First-principles data

Formula & Case & Functional & Remark & Interatomic distance between bonded C and H atoms [angstrom] & Interatomic distance between bonded C and Si atoms [angstrom] & z coordinate relative to the highest non-hydrogen atom of the slab without adsorbate [angstrom] \\
\hline
hydroxyl-covered (0001) face of alpha-Al2O3 bearing 15.3 bridged OH groups per square nanometre & C atom (in C3H9Si; bonded to 3 H and Si; one of 3 alike) of the adsorbed product of the step O-H* + SiMe3Cl → O-SiMe3* + HCl, adsorbed at a surface density of 0.73 × 10¹⁴ per cm² & r2SCAN+rVV10 & the product may have lower forms & 1.09 & 1.88 & 2.6 \\